DFT-r2SCAN gives CaMg3Zn (space group P2_1/m, #11) a bulk modulus B of 36 GPa.
r2SCAN+rVV10 gives Ag2HgSiTeS3 (space group Cm, #8) a bulk modulus B of 51 GPa.